Simulation summary

Formula; Space group; Method; Electron density-of-states effective mass on the n side [m₀]; Calculated minimum direct gap minus fundamental gap [eV]
Se₃Sr; Aea2; HSE06 with spin-orbit coupling; 0.57; 0.00
SrSnTeO6; P312; HSE06 with spin-orbit coupling; 0.44; 0.13
Ge₂InLiO₆; C2/c; HSE06 with spin-orbit coupling; 0.36; 0.22
Mg2SeS; P-4m2; HSE06 with spin-orbit coupling; 0.26; 0.00
Mg₂N₃V; Cmc2₁; HSE06 with spin-orbit coupling; 1.53; 0.36
MgMoN₂; P6₃/mmc; HSE06 with spin-orbit coupling; 2.65; 1.09
BeCdTe₂; Pna2₁; HSE06 with spin-orbit coupling; 0.93; 0.00